AlN(0001), with three F for every four top Al atoms, after replacing 6.0 N per nm² by 3 F each, reaction N(surface) + 3 HF(g) → 3 F(surface) + NH3(g), 1.00 nm² cell by RPBE//r2SCAN+rVV10 (remark: not checked against measurements; a rebuilt layer, which a real surface needn't reach; the polar slab has an unscreened field) -> mean reaction energy (from zero up to this coverage) -3.21 eV, mean reaction energy (from 4.0 per nm² up to this coverage) -2.90 eV
loss of one H atom from adsorbed CH3CH(CH3)NCCH3 to the surface, forming CH3C(CH3)NCCH3* and H*, on Al-terminated Ni2Al3(10-11) by r2SCAN+rVV10//rev-vdW-DF2 (remark: not checked against measurements) -> reaction energy (each species adsorbed separately) 0.50 eV